Calculated properties

1. ilmenite-type CdSnO3, neutral Cd_Sn, supercell of 40 atoms: Hartree-Fock net spin magnetisation per cell 2 μB, largest on-site spin moment 0.688 μB
2. NiAs-type PtSn, Fe_Pt, 1 of 16 replaced: AM05 (remark: doubtful) net spin magnetisation per cell 1.858 μB
3. MgPb7Se8 [P-1], neutral Pb-on-Se antisite (site 3 of 4), 32-atom cell: r2SCAN meta-GGA net spin magnetisation per cell 2 μB, largest on-site spin moment 0.449 μB
4. L12 Fe3Pt [Pm-3m], Pd substituting for Fe, 1 in 24: r2SCAN meta-GGA (remark: doubtful) net spin magnetisation per cell 70.77 μB
5. NaGaGeO4 [I-4], Cd substituting for Ga, 1 in 5: WC net spin magnetisation per cell 1 μB, largest on-site spin moment 0.123 μB
6. O3 Sc1 Y1 [No. 62], Te_Sc, 1 of 8 replaced: B3LYP net spin magnetisation per cell 1 μB
7. epsilon-InSe [P-6m2], V substituting for Se (site 1 of 2), 1 in 16: r²SCAN+rVV10 net spin magnetisation per cell 5 μB, largest on-site spin moment 3.256 μB
8. 1T-PtS2 [P-3m1], Co substituting for Pt, 16.7% Co: HSE06 hybrid DFT (remark: doubtful) net spin magnetisation per cell 0.223 μB, largest on-site spin moment 0.023 μB
9. As6 Ga1 In7 Sb2 [No. 6], neutral V_In (site 2 of 7), supercell of 32 atoms: DFT-LDA (remark: doubtful) net spin magnetisation per cell 0.000 μB, largest on-site spin moment 0.000 μB
10. Na2 S6 Sn2 Zn1 [No. 43], Sb_Sn, 1 of 8 replaced: DFT (PBEsol) (remark: doubtful) net spin magnetisation per cell 0.499 μB, largest on-site spin moment 0.130 μB
11. chalcopyrite CdGeAs2, Re_Ge, 1 of 8 replaced: MS0 (remark: doubtful) net spin magnetisation per cell 0.107 μB, largest on-site spin moment 0.054 μB
12. ordered Sn1.5Si1.5N4 [No. 5], Al_Si (site 2 of 2), 1 of 6 replaced: DFT (PBEsol) net spin magnetisation per cell 0.999 μB, largest on-site spin moment 0.114 μB